First-principles data

[r2SCAN] Co2PtSe4 in Fd-3m: unscreened plasma energy of free electrons = 2.96 eV, lowest plasmon = 5.06 eV, sunlight absorbed by an opaque piece = 49 %, daylight through a 10 nm film = 24 %, mean interband ε2 from 800 to 2500 nm = 22
[r2SCAN] LaB₂C₂ in P4/mbm: unscreened plasma energy of free electrons = 4.70 eV, least unscreened plasma energy over polarisations = 3.60 eV, lowest plasmon = 1.54 eV, width of clear window above plasmon = 0.00 eV, sunlight absorbed by an opaque piece = 57 %, daylight through a 10 nm film = 61 %
[r2SCAN] ZrV₂Al₄ in I4/mmm: unscreened plasma energy of free electrons = 1.97 eV, least unscreened plasma energy over polarisations = 1.56 eV, lowest plasmon = 16.90 eV, sunlight absorbed by an opaque piece = 47 %, daylight through a 10 nm film = 19 %, width of hyperbolic range = 0.00 eV
[r2SCAN] Ca2PdZn4Ge3 in P-4m2: unscreened plasma energy of free electrons = 4.21 eV, least unscreened plasma energy over polarisations = 2.94 eV, lowest plasmon = 13.69 eV, sunlight absorbed by an opaque piece = 47 %, daylight through a 10 nm film = 23 %, width of hyperbolic range = 0.00 eV
[r2SCAN] Rh₇B₃ in P6₃mc: unscreened plasma energy of free electrons = 2.50 eV, plasmonic quality −ε1/ε2 at 633 nm = 0.51, sunlight absorbed by an opaque piece = 31 %, daylight through a 10 nm film = 21 %, mean interband ε2 from 800 to 2500 nm = 70
[r2SCAN] SrPdInGa in R3m: unscreened plasma energy of free electrons = 5.24 eV, least unscreened plasma energy over polarisations = 3.99 eV, lowest plasmon = 2.80 eV, width of clear window above plasmon = 0.00 eV, plasmonic quality −ε1/ε2 at 633 nm = 0.65, sunlight absorbed by an opaque piece = 40 %
[r2SCAN] ScNiPtGa in P6̄m2: unscreened plasma energy of free electrons = 4.59 eV, least unscreened plasma energy over polarisations = 3.53 eV, lowest plasmon = 13.88 eV, plasmonic quality −ε1/ε2 at 633 nm = 0.19, sunlight absorbed by an opaque piece = 41 %, daylight through a 10 nm film = 33 %
[r2SCAN] MgZn₇Ga₁₂ in R3̄: unscreened plasma energy of free electrons = 6.13 eV, least unscreened plasma energy over polarisations = 6.00 eV, lowest plasmon = 13.35 eV, plasmonic quality −ε1/ε2 at 633 nm = 1.4, sunlight absorbed by an opaque piece = 15 %, daylight through a 10 nm film = 10 %
[r2SCAN] CaW2Al4 in I4/mmm: unscreened plasma energy of free electrons = 4.12 eV, least unscreened plasma energy over polarisations = 3.60 eV, lowest plasmon = 17.05 eV, sunlight absorbed by an opaque piece = 48 %, daylight through a 10 nm film = 29 %, width of hyperbolic range = 0.00 eV
[r2SCAN] Ta₃V₈W in P3m1: unscreened plasma energy of free electrons = 2.92 eV, least unscreened plasma energy over polarisations = 2.04 eV, lowest plasmon = 20.88 eV, sunlight absorbed by an opaque piece = 38 %, daylight through a 10 nm film = 11 %, width of hyperbolic range = 0.00 eV
[r2SCAN] Ti₄GaSi₇ in I4̄m2: unscreened plasma energy of free electrons = 2.59 eV, least unscreened plasma energy over polarisations = 1.75 eV, lowest plasmon = 18.79 eV, sunlight absorbed by an opaque piece = 46 %, daylight through a 10 nm film = 17 %, width of hyperbolic range = 0.00 eV
[r2SCAN] TiCrRhAl in F4̄3m: unscreened plasma energy of free electrons = 1.28 eV, least unscreened plasma energy over polarisations = 1.16 eV, lowest plasmon = 17.18 eV, sunlight absorbed by an opaque piece = 47 %, daylight through a 10 nm film = 17 %, mean interband ε2 from 800 to 2500 nm = 22
[r2SCAN] Sc4GeSeS2 in P2/m: unscreened plasma energy of free electrons = 4.13 eV, least unscreened plasma energy over polarisations = 3.67 eV, lowest plasmon = 18.36 eV, sunlight absorbed by an opaque piece = 55 %, daylight through a 10 nm film = 42 %, width of hyperbolic range = 0.00 eV
[r2SCAN] SmPd₂As₂ in I4/mmm: unscreened plasma energy of free electrons = 4.30 eV, least unscreened plasma energy over polarisations = 4.04 eV, lowest plasmon = 14.54 eV, sunlight absorbed by an opaque piece = 46 %, daylight through a 10 nm film = 34 %, width of hyperbolic range = 0.00 eV
[r2SCAN] Y₂NiPtAl₄ in Amm2: unscreened plasma energy of free electrons = 3.90 eV, least unscreened plasma energy over polarisations = 2.87 eV, lowest plasmon = 15.32 eV, plasmonic quality −ε1/ε2 at 633 nm = 0.07, sunlight absorbed by an opaque piece = 45 %, daylight through a 10 nm film = 24 %
[r2SCAN] CaAu12 in I4/mmm: unscreened plasma energy of free electrons = 5.55 eV, least unscreened plasma energy over polarisations = 5.10 eV, plasmonic quality −ε1/ε2 at 633 nm = 1.3, sunlight absorbed by an opaque piece = 29 %, daylight through a 10 nm film = 43 %, width of hyperbolic range = 0.00 eV